Computed values

ordered In<sub>0.5</sub>Al<sub>0.5</sub>Sb<sub>0.25</sub>P<sub>0.25</sub>As<sub>0.5</sub> (No. 1), P1 ordering, 67% unlike pairs | DFT-PBE | volume 27.0 Å3/atom
ScYO<sub>3</sub> (No. 155) | DFT-r2SCAN | volume 13.1 Å3/atom
Sc3GaN4 (C2/m) | PET-OMat-S (machine-learned potential) | volume 11.2 Å3/atom
TlBiSe2 (R-3m), +2% biaxial strain in the (0001) plane | DFT-PBEsol | volume 29.1 Å3/atom
ordered Ga<sub>0.75</sub>In<sub>0.25</sub>As (No. 8) | MACE-MPA-0 (machine-learned potential) | volume 25.3 Å3/atom
CsYF<sub>4</sub> (No. 166) | DFT-PBE | volume 19.0 Å3/atom
TiTaO4 (I-4m2), +3% uniaxial strain along [100] | DFT-PBE | volume 12.5 Å3/atom
Zr<sub>2</sub>TiVSi<sub>4</sub> (No. 47), P = 7.5 GPa | DFT-PBE | volume 15.1 Å3/atom
HfSn3S7Se (Pm), +2% uniaxial strain along [100] | r2SCAN+rVV10 | volume 23.6 Å3/atom
ordered GaTe<sub>0.5</sub>Se<sub>0.5</sub> (No. 186), +1.5% (0001) biaxial strain | PBE+D3(BJ) | volume 27.8 Å3/atom
rock-salt HfC (Fm-3m) | DFT-PBE | volume 12.6 Å3/atom
HfMo<sub>2</sub>N<sub>3</sub> (No. 71) | SevenNet-0 (machine-learned potential) | volume 10.6 Å3/atom